{"formula": "hydroxylated m-HfO2(-111) with 2.3 terminal OH, 2.3 bridging OH and 2.3 H2O per nm²", "case": "surface Hf atom (bonded to 6 O; 2.3 Å below the adsorbate-free surface's top heavy atom) beside intact adsorbed Hf(NEtMe)4, surface coverage 0.76 nm⁻²", "xc": "r²SCAN ΔSCF on r²SCAN+rVV10 geometries", "remark": "its lab check passed, but had no case like this; its calibration, in a metal, may not carry over; at best metastable, as a reacted form is lower; a bond of the surface opens; less sure for a transition metal in a compound", "Hf 4f7/2 core-level binding energy (CLBE, from the surface's pre-adsorption vacuum level, aligned to one measured peak) [eV]": 20.88}
{"formula": "4H-SiC (11-20), clean", "case": "Hf atom (bonded to 4 N, and to C of the surface) of intact adsorbed Hf(NMe2)4, surface coverage 0.93 nm⁻²", "xc": "r²SCAN ΔSCF on r²SCAN+rVV10 geometries", "remark": "its lab check passed, but had no case like this; partly dissociated, with a bond stretched by over 18%; its calibration, in a metal, may not carry over; less sure, as electrons probably drifted into a level that the hole pulls down; less sure for a transition metal in a compound", "Hf 4f7/2 core-level binding energy (CLBE, from the surface's pre-adsorption vacuum level, aligned to one measured peak) [eV]": 22.30}
{"formula": "Si0.5Ge0.5(100) surface with OH bound to the Si atom and H to the Ge atom of each dimer, on alternating sides of the row", "case": "Hf atom (bonded to 4 N, and to O of the surface) of intact adsorbed Hf(NMe2)4, surface coverage 0.82 nm⁻²", "xc": "PBEsol ΔSCF on r²SCAN+rVV10 geometries", "remark": "its lab check passed, but had no case like this; one random arrangement of the alloy; its calibration, in a metal, may not carry over; at best metastable, as a reacted form is lower; less sure, as electrons probably drifted into a level that the hole pulls down; less sure for a transition metal in a compound", "Hf 4f7/2 core-level binding energy (CLBE, from the surface's pre-adsorption vacuum level, aligned to one measured peak) [eV]": 19.76}
{"formula": "amorphous InGaZnO4 with 6.9 OH per nm²", "case": "Hf atom (bonded to 4 N, and to O of the surface) of intact adsorbed Hf(NEtMe)4, coverage 0.43 per nm²", "xc": "r²SCAN ΔSCF on r²SCAN+rVV10 geometries", "remark": "its lab check passed, but had no case like this; one small patch, and a learned potential made the glass; the surface is metastable, as it has a lower form; its calibration, in a metal, may not carry over; at best metastable, as a reacted form is lower; less sure for a transition metal in a compound", "Hf 4f7/2 core-level binding energy (CLBE, from the surface's pre-adsorption vacuum level, aligned to one measured peak) [eV]": 20.21}
{"formula": "bare (110) face of InAs", "case": "Hf atom (in C6H18HfN3; bonded to 3 N, and to As of the surface) of the adsorbed product of the step Hf(NMe2)4 → Hf(NMe2)3* + NMe2*, surface coverage 0.64 nm⁻²", "xc": "PBEsol ΔSCF on r²SCAN+rVV10 geometries", "remark": "its lab check passed, but had no case like this; its calibration, in a metal, may not carry over; the product may have lower forms; less sure for a transition metal in a compound", "Hf 4f7/2 core-level binding energy (CLBE, from the surface's pre-adsorption vacuum level, aligned to one measured peak) [eV]": 19.88}
{"formula": "amorphous SiO2 with a surface fluorine density of 4.1 nm⁻²", "case": "Hf atom (bonded to 4 F, and to 2 O of the surface) of intact adsorbed HfF4, surface coverage 0.69 nm⁻²", "xc": "HSE06 ΔSCF on r²SCAN+rVV10 geometries", "remark": "its lab check passed, but had no case like this; one small patch, and a learned potential made the glass; the surface is metastable, as it has a lower form; its calibration, in a metal, may not carry over; less sure for a transition metal in a compound", "Hf 4f7/2 core-level binding energy (CLBE, from the surface's pre-adsorption vacuum level, aligned to one measured peak) [eV]": 23.98}
{"formula": "Ge(100)-(2×1), with one OH and one H on each dimer, and every OH on the same side of the row", "case": "Hf atom (bonded to 4 Cl, and to 2 O of the surface) of intact adsorbed HfCl4, coverage 0.78 per nm²", "xc": "r²SCAN ΔSCF on r²SCAN+rVV10 geometries", "remark": "its lab check passed, but had no case like this; its calibration, in a metal, may not carry over; at best metastable, as a reacted form is lower; less sure, as electrons probably drifted into a level that the hole pulls down; less sure for a transition metal in a compound", "Hf 4f7/2 core-level binding energy (CLBE, from the surface's pre-adsorption vacuum level, aligned to one measured peak) [eV]": 21.59}
{"formula": "bare Pt(111)", "case": "Hf atom (bonded to 4 N, and to 2 Pt of the surface) of intact adsorbed Hf(NMe2)4, coverage 0.94 per nm²", "xc": "RPBE ΔSCF on r²SCAN+rVV10 geometries", "remark": "its lab check passed, but had no case like this; its calibration, in a metal, may not carry over; less sure for a transition metal in a compound", "Hf 4f7/2 core-level binding energy relative to EF (calibrated against one experimental peak) [eV]": 15.07}